First-principles data

Formula; Space group; Method; Result
triclinic ZnIn₃PSe₄; P1; HSE06; formation energy from the elements -0.6 eV/atom
SnGeBi2Te5; R3m; rVV10; lowest Γ-point phonon frequency excluding acoustic modes (imaginary reported as negative) 22.23 cm⁻¹